First-principles data

P (Cmce, #64), black phosphorus structure, a < c < b, uniaxial tension along [100], other stresses relaxed by r2SCAN+rVV10 => minimum phonon frequency over q-points commensurate with a small supercell at a tensile strain of 15% (excluding acoustic modes at Γ, imaginary given as negative) 1.59 THz, minimum phonon frequency over q-points commensurate with a small supercell at a tensile strain of 20% (excluding acoustic modes at Γ, imaginary given as negative) 1.70 THz